* O2 adsorbed on Ru(10-15) with an O precoverage of 8.9 nm⁻², cell cross-section 1.35 nm^2: rev-vdW-DF2 (remark: the layer rearranges into a higher form than its reference, and a lower one may exist; the search may have missed a lower arrangement of the layer) net Bader charge on the adsorbate -0.61 e, work function change on adsorption -0.06 eV, highest harmonic wavenumber of the adsorbate 896 cm-1